DFT results

crystal, space group, theory, main component Vzz of the potassium EFG tensor [10²¹ V/m²], EFG asymmetry parameter η at K, ³⁹K pure quadrupole resonance frequency [MHz], magnitude of e²qQ/h for ³⁹K [MHz]
K2CaGe2Te2O12, "P-3, No. 147", r2SCAN meta-GGA, -6.61, 0.00, 4.82, 9.64
KGeF3, "P21/m, No. 11", r2SCAN meta-GGA, 1.28, 0.69, 1.01, 1.87